Computed values

According to r²SCAN+rVV10, the reaction O-ZnCl* + H2O → O-Zn(OH)* + HCl (co-reactant's ligand exchange; following O-H* + ZnCl2 → O-ZnCl* + HCl; the grafted Zn is bonded to one O and one OH of the surface) on hydroxylated bixbyite In2O3(111), with 3.4 bridging OH per nm² (1.78 nm² cell) (remark: this method missed its lab check on barriers; a lower path may exist; no saddle was found) has an activation barrier from the adsorbed state of 2.57 eV.
At the rev-vdW-DF2//r²SCAN+rVV10 level, the etch step (*O)2SiF2 + HF(g) → (*O)SiF3 + *OH (HF breaking the Si-O back bond; once the site has reacted with 1 HF) on amorphous SiO₂ slab carrying 4.1 F atoms per nm² of surface (at the Si that starts bonded to F at 1.56, F at 1.57, O at 1.60 and O at 1.60 Å, whose 1.60 Å bond breaks, 1.45 nm² cell) (remark: r2SCAN+rVV10 missed its lab check on barriers; one patch of a glass that a learned potential made; one site of one small amorphous model; the surface is metastable, as it has a lower form) shows an energy barrier from the adsorbed reactants to the transition state of 1.05 eV, a ΔE_TS vs. isolated reactants of 0.74 eV, a reverse barrier of 1.08 eV and an overall barrier height (largest energy of any state relative to any preceding state) of 1.05 eV.
According to HSE06-D3(BJ)//r²SCAN+rVV10, the reaction N-GaEt2* + NH3 + NH3 → N-GaEt(NH2)* + C2H6 + NH3 (co-reactant's ligand exchange; following N-H* + GaEt3 → N-GaEt2* + C2H6; the grafted Ga is bonded to one N and one NH2 of the surface) on β-Si3N4(0001) with 6.0 NH2 and 6.0 NH per nm² (1.50 nm² cell) (remark: r2SCAN+rVV10 missed its lab check on barriers) has an E_a (from the adsorbed state) of 1.81 eV, a ΔE_TS (vs. separated reactants) of 1.00 eV and a backward activation energy from the adsorbed product complex of 1.85 eV.
At the RPBE//r²SCAN+rVV10 level, the reaction O-H* + TiCl4 → O-TiCl3* + HCl (first ligand exchange) on chlorinated α-Al2O3(0001), with 5.1 terminal Cl and 5.1 bridging OH per nm² (1.37 nm² cell) (remark: r2SCAN+rVV10 missed its lab check on barriers) shows an E_a (from the adsorbed state) of 3.04 eV, a ΔE_TS (vs. separated reactants) of 3.16 eV, a ΔE‡_rev (from an intermediate) of 0.33 eV and an overall E_a (max. rise from any state to a later state, incl. desorption) of 3.16 eV.
According to RPBE//r²SCAN+rVV10, the reaction H* + H* → H2(g) (recombinative desorption) at two top atoms that face each other across a trough (Ga-H and P-H) on GaP(110), otherwise clean (1.25 nm² cell) (remark: r2SCAN+rVV10 missed its lab check on barriers) has an activation energy of 0.70 eV.
At the r²SCAN+rVV10 level, the reaction Al(CH3)3(g) + H* → Al(CH3)2* + CH4(g) (exchange with a surface group; the molecule's C atom bonds to the surface group's H atom, and the rest of the molecule stays on the surface) at a surface N atom on hydrogen-terminated InN(0001̄) surface (H on three top atoms in four, 1.30 nm² cell) (remark: not checked against measurements) shows an activation barrier from the adsorbed state of 1.53 eV, an energy of the transition state above the separated reactants of -0.91 eV and a backward barrier from the adsorbed products of 0.51 eV.
According to HSE06-D3(BJ)//r²SCAN+rVV10, the ligand transfer F* + AlCl2(CH3) → Cl* + AlFCl(CH3), which hands Cl to a top Zr atom (originally bonded to 6 F) on β-ZrF4(-111) (1.80 nm² cell) (remark: r2SCAN+rVV10 missed its lab check on barriers; a higher saddle may lie on the way) has an intrinsic activation energy (relative to the adsorbed reactant) of 0.62 eV, a ΔE_TS (relative to the separated reactants) of -1.00 eV, a backward barrier from the adsorbed product state of 0.33 eV and an overall activation barrier including product desorption (maximum energy increase from any state to a subsequent one) of 1.64 eV.
At the HSE06-D3(BJ)//r²SCAN+rVV10 level, the reaction Si-H* + Ti(NMe2)4 → Si-NMe2* + TiH(NMe2)3 (ligand's swap with surface hydrogen) on 2×1-reconstructed Si(100) surface with each dimer atom capped by a single hydrogen atom (1.18 nm² cell) (remark: not checked against measurements) shows an E_a (from the adsorbed state) of 0.96 eV, a ΔE_TS (vs. separated reactants) of 0.19 eV, a backward activation energy from the adsorbed product complex of 0.50 eV and an overall E_a (max. rise from any state to a later state, incl. desorption) of 1.17 eV.
At the HSE06-D3(BJ)//r²SCAN+rVV10 with a ωB97M-V cluster correction level, the etch step (*Ge)SiHCl2 + HCl(g) → *GeH + SiHCl3(g) (HCl breaking the last Si-Ge back bond) on Ge(111), with one H on each top Ge atom (1.25 nm² cell) (remark: r2SCAN+rVV10 missed its lab check on barriers) shows an energy barrier from the adsorbed reactants to the transition state of 1.76 eV, a ΔE_TS vs. isolated reactants of 1.55 eV, a backward barrier from the surface-bound products of 2.27 eV and an overall E_a (max. rise from any state to a later one, incl. desorption) of 1.76 eV.
At the RPBE//r²SCAN+rVV10 level, the reaction SiH3* → SiH2* + H* (decomposition of an adsorbed fragment; the group's H moves to a surface Si atom that is three or more bonds from its site) at the two atoms of one dimer (Si-SiH3 and Si-H) on otherwise clean Si(001)-2×1, with one Ge atom just under the site (2.36 nm² cell) (remark: r2SCAN+rVV10 missed its lab check on barriers; a bare dimer is flat rather than buckled in some state; a spin crossing wasn't calculated; a structure isn't fully relaxed) shows an activation barrier of 1.15 eV and a reverse barrier of 0.41 eV.
According to HSE06-D3(BJ)//r²SCAN+rVV10, the reaction O-InCl2* + H2O → O-InCl(OH)* + HCl (co-reactant's ligand exchange; following O-H* + InCl3 → O-InCl2* + HCl; the grafted In is bonded to one O and two OH of the surface) on hydroxylated β-Ga₂O₃(010) with 5.8 terminal and 5.8 bridging OH/nm² (1.37 nm² cell) (remark: r2SCAN+rVV10 missed its lab check on barriers; the barrier may be largely the molecule's release from another site) has an activation barrier from the adsorbed state of 1.18 eV, an energy of the transition state above the separated reactants of 0.40 eV, a backward barrier from the adsorbed products of 0.23 eV and an effective energy barrier including the desorption step (largest climb from any state to any later state) of 1.30 eV.
At the HSE06-D3(BJ)//r²SCAN+rVV10 level, the reaction AlMe2(OiPr) → AlMe(OiPr)* + Me* (dissociative adsorption) on bare (101̄0) surface of wurtzite ZnO (1.34 nm² cell) (remark: r2SCAN+rVV10 missed its lab check on barriers) shows an activation barrier from the adsorbed state of 0.32 eV, an energy of the transition state above the separated reactants of -2.99 eV and a reverse barrier of 0.60 eV.
According to rev-vdW-DF2//r²SCAN+rVV10, the reaction O-Ti(NMe2)3* → O-Ti(NMe2)(NMeCH2)* + HNMe2 (hydrogen transfer between ligands; following O-H* + Ti(NMe2)4 → O-Ti(NMe2)3* + HNMe2; the grafted Ti is bonded to one O of the surface) on anatase TiO₂(001) with a terminal hydroxyl coverage of 4.7 OH/nm² (1.28 nm² cell) (remark: not checked against measurements; the starting surface has a lower form) has an activation barrier of 1.57 eV and a backward barrier from the adsorbed products of 0.57 eV.
According to r²SCAN+rVV10, the ligand transfer F* + SiHCl(CH3)2 → H* + SiFCl(CH3)2, which hands H to a top Li atom (originally bonded to 5 F) on LiF(100) slab (1.18 nm² cell) (remark: this method missed its lab check on barriers; a lower path may exist; a surface atom is also pulled from its site; the saddle may be that of another motion) has an intrinsic activation energy (relative to the adsorbed reactant) of 2.80 eV, a ΔE_TS (relative to the separated reactants) of 2.45 eV and a backward barrier from the adsorbed product state of 0.12 eV.
At the rev-vdW-DF2//r²SCAN+rVV10 level, the reaction SiMe3(NMe2) → SiMe3* + NMe2* (dissociative adsorption) on bare Ir(111) (1.02 nm² cell) (remark: r2SCAN+rVV10 missed its lab check on barriers; a structure isn't fully relaxed) shows an activation barrier from the adsorbed state of 1.05 eV, an energy of the transition state above the separated reactants of -0.04 eV, a backward barrier from an intermediate of 1.28 eV and an energetic span δE, max(E_j − E_i) with state j after state i of 1.05 eV.
At the rev-vdW-DF2//r²SCAN+rVV10 level, the reaction N-AlCl2* + NH2 → N-AlCl(NH2)* + Cl (ligand's substitution by a radical; following N-H* + AlCl3 → N-AlCl2* + HCl; the grafted Al is bonded to one N and two NH2 of the surface) on (101̄0) surface of AlN with one NH₂ group on each outermost aluminum atom and one hydrogen atom on each outermost nitrogen atom (0.93 nm² cell) (remark: not checked against measurements; a barrierless path may exist) shows an E_a (from the adsorbed state) of 0.38 eV, a ΔE_TS (vs. separated reactants) of 0.11 eV, a backward activation energy from the adsorbed product complex of 0.91 eV and an overall E_a (max. rise from any state to a later state, incl. desorption) of 1.50 eV.
At the r²SCAN+rVV10 level, the reaction AlMe2* → AlMe* + Me* (further dissociation; following AlMe3 → AlMe2* + Me*; the grafted Al is bonded to two Al of the surface) on clean (111) surface of Al (1.10 nm² cell) (remark: not checked against measurements) shows an activation barrier of 0.29 eV and a reverse barrier of 0.12 eV.
According to rev-vdW-DF2 on r²SCAN+rVV10 geometries, the reaction Sn-O + H2 → Sn-H + H-O of one molecule with one Sn-O bond in glassy ZnSnO₃ (at the bond with the lowest transition state found) (remark: barely checked against measurements; a learned potential made the glass; probably about 0.2 eV too low, to judge by coupled cluster on molecules; the search is unsure in glasses with a metal; reducing the cations instead may be far more favourable; the molecule may have easier ways to react; the attacked bond doesn't fully break; a higher saddle may lie on the way) has a barrier height from the molecule's lowest-energy configuration adjacent to the bond of 0.33 eV.
At the ωB97M-V//r²SCAN+rVV10 level, the reaction O-H* + O-La(OH)2* → (O)2La(OH)* + H2O (condensation; following O-H* + LaCp3 → O-La(C5H5)2* + CpH and then O-La(C5H5)2* + H2O → O-La(C5H5)(OH)* + CpH and then O-La(C5H5)(OH)* + H2O → O-La(OH)2* + CpH; the grafted La is bonded to one O and two OH of the surface) on hydroxylated h-La₂O₃(0001) with 10.0 OH/nm² (1.20 nm² cell) (remark: not checked against measurements) shows an activation barrier of 0.78 eV, a backward barrier from the adsorbed products of 0.03 eV and an effective energy barrier including the desorption step (largest climb from any state to any later state) of 1.76 eV.
At the rev-vdW-DF2//r²SCAN+rVV10 level, the reaction H2 → H* + H* (dissociative adsorption) on clean (110) surface of Cu (1.08 nm² cell) (remark: r2SCAN+rVV10 missed its lab check on barriers) shows an activation barrier from the adsorbed state of 0.52 eV, an energy of the transition state above the separated reactants of 0.50 eV, a reverse barrier of 0.81 eV and an energetic span δE, max(E_j − E_i) with state j after state i of 0.52 eV.
According to ωB97M-V//r²SCAN+rVV10, the ligand transfer F* + SiBr4 → Br* + SiFBr3, which hands Br to a top Zr atom (originally bonded to 5 F and 3 O) on fluorinated (1̄11) facet of m-ZrO₂ carrying 18.0 F per square nanometre (1.33 nm² cell) (remark: r2SCAN+rVV10 missed its lab check on barriers; no saddle was found; the product has a lower form; the starting site has a lower form; the surface is metastable, as it has a lower form) has an intrinsic activation energy (relative to the adsorbed reactant) of 1.19 eV and an overall activation barrier including product desorption (maximum energy increase from any state to a subsequent one) of 1.19 eV.
According to r²SCAN+rVV10, the etch step ClF3(g) → ClF (near the surface, with no covalent bond to it) + 2 F (each on 1 Si) (ClF3 breaking its Cl-F bond) on bare 4H-SiC(112̄0) (1.07 nm² cell) (remark: not checked against measurements; a spin crossing wasn't calculated; no saddle was found) has a barrier height measured from the initial state of the reaction path of 0.00 eV.
According to HSE06-D3(BJ)//r²SCAN+rVV10, the reaction AsH2C(CH3)3(g) → AsHC(CH3)3* + H* (dissociative adsorption; AsHC(CH3)3 goes to the Ga atom and H to the As atom) at the two atoms of one dimer (bare Ga and bare As) on (001)-oriented GaAs with a clean c(4×4)α surface (the dimer is the middle one of its block, 1.28 nm² cell) (remark: r2SCAN+rVV10 missed its lab check on barriers) has an activation barrier from the adsorbed state of 1.35 eV, an energy of the transition state above the separated reactants of -0.02 eV and a reverse barrier of 1.08 eV.
According to HSE06-D3(BJ)//r²SCAN+rVV10, the reaction N2H4 → NHNH2* + H* (dissociative adsorption) on bare monoclinic WO₃(001) (1.08 nm² cell) (remark: r2SCAN+rVV10 missed its lab check on barriers; charge probably enters the slab's conduction band, so it's sensitive to the k-mesh and method; its electronic state is in doubt) has an activation barrier from the adsorbed state of 1.16 eV, an energy of the transition state above the separated reactants of -0.32 eV, a reverse barrier of 0.02 eV and an energetic span δE, max(E_j − E_i) with state j after state i of 1.16 eV.